Computed values

Q: What does r²SCAN-L give for Au₂In₃Sb (P4̄m2, No. 115)?
A: The V/N is 25.2 Å^3/atom.

Q: What does SevenNet-0 (machine-learned potential) give for LaMnPb (P4/nmm, No. 129) (remark: not the ground state)?
A: The V/N is 27.3 Å^3/atom.

Q: What does MACE-MPA-0 (machine-learned potential) give for YZnSn₂ (P4/nmm, No. 129) (-0.5% biaxial strain in the (001) plane)?
A: The V/N is 23.4 Å^3/atom.

Q: What does vdW-DF3-opt1 give for LaCuZnGa₂ (I4̄m2, No. 119)?
A: The V/N is 18.4 Å^3/atom.

Q: What does HSE06 give for MgCdSSe (R3m, No. 160) (-0.75% biaxial strain in the (0001) plane)?
A: The V/N is 25.5 Å^3/atom.

Q: What does r2SCAN give for CdZn₂Te₃ (Cc, No. 9) (+1.5% biaxial strain in the (001) plane)?
A: The V/N is 31.3 Å^3/atom.

Task: estimate the AM05 result for Zr₂S (P6₃/mmc, No. 194).
Answer: V/N 19.8 Å^3/atom

Q: What does rigid-ion Morse (force field) give for Mg₃ZnO₄ (Cmmm, No. 65) (+2.4% biaxial strain in the (001) plane)?
A: The V/N is 9.7 Å^3/atom.